Calculated properties

Within r2SCAN+rVV10, the etch step (*Ge)GeH2(OH) + H2O(g) → *GeH + GeH2(OH)2(g) (H2O breaking the last Ge-Ge back bond) on Ge(111), with one H on each top Ge atom (1.25 nm² cell) is found to have a new Ge-H bond length in the product of 1.54 angstrom.